Calculated properties

BaCaSnF8 (Cm) by MS1 => energy relative to the composition-weighted average of Ca2SnF8 and Ba2SnF8 in their C2/m forms 18.71 meV atom⁻¹